DFT results

At the ωB97X-D3(BJ) level, gaseous OsO3(OH)I shows an electric dipole moment of 0.41 D. According to RPBE//rev-vdW-DF2, the reaction Si2H6* → SiH3SiH2* + H* on Si-terminated CoSi2(111) precovered with 1.3 iPr-amd per nm² (1.49 nm² cell, iPr-amd: N,N'-diisopropylacetamidinate) (remark: not checked against measurements) has a reaction energy with each species adsorbed separately of 0.12 eV. According to rev-vdW-DF2//r²SCAN+rVV10, the reaction OH(surface) + HBr(g) → Br(surface) + H2O(g) on hydroxylated bixbyite Y$_2$O$_3$(111) surface bearing 3.1 bridging OH/nm², after 3.1 OH/nm² were substituted by Br (in-plane supercell area: 1.94 nm2) (remark: not checked against measurements) has an avg. reaction energy, zero to current coverage of -0.66 eV and an average ΔE of reaction over the coverage range from 2.1 per nm² to the present coverage of -0.19 eV. According to DFT-HSE06, the Hf–Y complex (Hf$_{Al}$–Y$_{Al}$) in α-Al$_2$O$_3$ [R$\bar{3}$c] (charge 0, spin 1/2, about C3 symmetry, nucleus: Y with 6 O at 2.09 to 2.28 Å, part of the defect, 2.82 Å from the atom with the most spin) (remark: hardly checked against measurements for such a metal; the orbital term is left out, and may be large; the isotropic part lacks core polarization) has a ⁸⁹Y isotropic hyperfine coupling constant of -14.0 MHz and a ⁸⁹Y dipolar hyperfine coupling constant T (A∥ = A$_{iso}$ + 2T) of -1.11 MHz. At the DD-RSH-CAM level, a vanadium-for-Ti substitution in tetragonal PbTiO$_3$ [P4mm] shows a shortest V–O bond length, q = +1 of 1.59 Å, an off-center displacement of V (charge state +1) of 0.05 Å, a shortest V–O bond length, q = 0 of 1.62 Å, an off-center displacement of V (charge state 0) of 0.01 Å, a shortest V–O bond length, q = -1 of 1.83 Å and an off-center displacement of V (charge state -1) of 0.01 Å. According to rev-vdW-DF2, a parallel bilayer van der Waals heterostructure of MgBr$_2$ on SnSe$_2$ undergoing interlayer sliding from AbC AbC to AbC BcA (stacking listed bottom to top, anions in uppercase, layers strained to a common in-plane lattice constant) (remark: not checked against measurements; sensitive to the choice of valence shells) has a binding energy between the layers in AbC AbC stacking of 14.04 meV/Å², an interlayer sliding barrier out of the AbC AbC stacking of 14.88 meV per unit cell, a sliding barrier per area out of AbC AbC stacking of 1.168 meV/Å², an energy barrier for sliding out of AbC BcA stacking of 9.52 meV per unit cell and a peak interlayer shear stress out of AbC AbC stacking of 247 MPa. At the HSE06 on r²SCAN geometries level, an O atom (bonded to 2 In and 2 Ga; 2.72 Å from the defect) at an O vacancy holding two H (charge 0; as two H on metals; the missing O was bonded to 3 Ga; nearest metals Ga at 1.9 Å, Ga at 2.3 Å, Ga at 2.4 Å, Ga at 2.9 Å and Ga at 3.0 Å) in amorphous In-Ga oxide (In:Ga = 1:2) (remark: such values missed their lab check; a learned potential made the glass) shows a ¹⁷O NMR quadrupolar coupling parameter C_Q of -1.64 MHz. At the HSE06 on r²SCAN geometries level, an O atom (bonded to 3 In and 1 Zn; 3.34 Å from the defect) at an O vacancy holding one H (charge -1; as H on metal; the missing O was bonded to 3 In; nearest metals In at 1.8 Å, In at 2.0 Å, In at 3.0 Å, In at 3.5 Å and Zn at 3.5 Å) in amorphous In-Zn-O with In:Zn = 2:1 (remark: such values missed their lab check; a learned potential made the glass; it may ionize in a larger cell; metals trap two of the electrons, and in HSE06 such forms are almost never as stable as charge +1; includes a lasting rearrangement of the glass) shows a ¹⁷O NMR quadrupolar coupling parameter C_Q of -2.42 MHz. According to r²SCAN+rVV10//rev-vdW-DF2, N$_2$O on Cp-precovered Ir(111) (1.9 Cp/nm²) (periodic surface cell of 1.61 square nanometres) (remark: the same calculation in rev-vdW-DF2 missed its lab check on clean surfaces; the layer rearranges into a lower form than its reference; the clean surface's cell may differ in width) has an E$_{ads}$ − E$_{ads}$(clean surface), positive if weaker of -0.29 eV. According to ωB97M-V/SMD//B3LYP-D4, the aqueous cleavage of the Si-N bond of Si(NH2)2(OH)-NHSiH3 (a cluster model of silicon nitride) by acid hydrolysis with H3O⁺ (6 further explicit waters, etchant at 1 mol/L, associative path) (remark: this method missed its lab check) has an electronic energy of the pre-reaction complex with respect to the separated reactants of -87.6 kJ mol⁻¹, an electronic energy of transition state 1 (silicon–oxygen bond formation) referenced to the infinitely separated reactants of -71.5 kJ mol⁻¹, an electronic energy of intermediate 1 (adduct) referenced to the infinitely separated reactants of -106.9 kJ mol⁻¹, an electronic energy of TS2 (2 H transfers) relative to the separated reactants of -81.6 kJ mol⁻¹, an electronic energy change on forming the second intermediate (an adduct) from the isolated reactants of -96.7 kJ mol⁻¹ and a ΔE(TS3) vs. separated reactants (2 H transfers) of -94.2 kJ mol⁻¹. According to PBEsol on HSE06 geometries, the Zn–vacancy complex (Zn$_{Ga}$–v$_{As}$) in zinc-blende GaAs (charge -1, spin 1/2, about Cs symmetry, nucleus: Ga with 3 As at 2.49 Å, with the most spin) (remark: this charge is never the stable one; the isotropic part lacks core polarization) has a ⁶⁹Ga isotropic hyperfine coupling of 1830 MHz and an axial hyperfine coupling constant b of ⁶⁹Ga (with A∥ = a + 2b) of 53.8 MHz. According to DFT-HSE06, Ga on Sn's site next to Sb on Sn's site in rutile SnO2 [P42/mnm] (charge +1, spin 1/2, about Cs symmetry, nucleus: O with 1 Ga at 1.99 Å and 2 Sn at 2.07 Å, 2.8 Å from the atom with the most spin, mean of 2 alike) has an isotropic ¹⁷O HFCC of -3.38 MHz, an axial component of the ¹⁷O hyperfine tensor, (A∥ − A$_{iso}$)/2 of -4.72 MHz, an oxygen-17 quadrupole coupling constant (QCC) of 6.62 MHz, a η$_Q$ of 0.09, a ∫(ρ↑ − ρ↓) dV over the atom's Voronoi cell of 0.025 electrons and a s-projected spin magnetization within the atom's PAW sphere of 0.001 electrons.